DFT results

- AlN (aluminum nitride), P dopant on an Al site, charge -3, spin 1/2, about C1 symmetry, nucleus: Al with 4 N at 1.86 to 1.96 Å and 1 P at 2.43 Å, 2.43 Å from the atom with the most spin: r2SCAN on HSE06 geometries (remark: this charge is never the stable one; the isotropic part lacks core polarization) ²⁷Al isotropic hyperfine coupling constant 34.6 MHz, ²⁷Al anisotropic hyperfine constant b (A∥ = a + 2b) 9.01 MHz
- alpha-alumina, N dopant on an O site adjacent to a missing O atom, charge 0, spin 1/2, about C1 symmetry, nucleus: Al with 5 O at 1.87 to 2.04 Å and 1 N at 1.88 Å, 5.76 Å from the atom with the most spin: DD-PBE0 on HSE06 geometries (remark: the isotropic part lacks core polarization) ²⁷Al isotropic hyperfine coupling constant 25.6 MHz, ²⁷Al anisotropic hyperfine constant b (A∥ = a + 2b) 1.60 MHz
- low quartz (silica), Al dopant on a Si site adjacent to a F interstitial, charge -1, spin 1/2, about C1 symmetry, nucleus: Al with 4 O at 1.70 to 1.83 Å, part of the defect, 1.83 Å from the atom with the most spin: PBEsol on HSE06 geometries (remark: the isotropic part lacks core polarization) ²⁷Al isotropic hyperfine coupling constant -6.60 MHz, ²⁷Al anisotropic hyperfine constant b (A∥ = a + 2b) 1.79 MHz
- beta-Si3N4 [P63/m], Al on Si's site next to interstitial H, charge -1, spin 1/2, about Cs symmetry, nucleus: Al with 4 N at 1.83 to 1.84 Å, part of the defect, 2.59 Å from the atom with the most spin: DD-PBE0 on HSE06 geometries (remark: this charge is never the stable one; the isotropic part lacks core polarization) ²⁷Al isotropic hyperfine coupling constant -1.15 MHz, ²⁷Al anisotropic hyperfine constant b (A∥ = a + 2b) 0.55 MHz
- anatase TiO2 [I41/amd], Al on Ti's site, charge 0, spin 1/2, about Cs symmetry, nucleus: Al with 6 O at 1.85 to 1.94 Å, part of the defect, 1.94 Å from the atom with the most spin: DFT-HSE06 (remark: a lower, rearranged state exists; the isotropic part lacks core polarization) ²⁷Al isotropic hyperfine coupling constant -17.1 MHz, ²⁷Al anisotropic hyperfine constant b (A∥ = a + 2b) 1.13 MHz